Computed values

Formula; Space group; Case; Theory; Remark; Result
wurtzite BeO; P63mc, No. 186; V_O–Li_Be, charge -1, atom: Li with 3 O at 1.83 to 1.85 Å, part of the defect; r²SCAN; leaves out electrons in basins with no nucleus; Li Bader charge q (ground state) 0.81 e
V2N; P-31m; Li migration by the interstitial mechanism; r²SCAN; -; "net atomic charge of Li from Bader analysis, lowest-energy state 0.74 e; Li magnetic moment in the lowest-energy configuration 0 Bohr magnetons; relaxation volume Ω_rel of the lowest-energy state 5.5 Å^3; minimum Li-V distance in the ground state 2.17 Å; minimum Li-N distance in the ground state 2.17 Å"
TiSi2; Cmcm, No. 63; Li_Si center, energetically preferred site among the inequivalent ones; r²SCAN; -; "QTAIM atomic charge q(Li) 0.82 e; magnetic moment on the Li atom 0 Bohr magnetons; defect relaxation volume 0.9 Å^3; minimum Li-Si distance 2.44 Å; minimum Li-Ti distance 2.61 Å"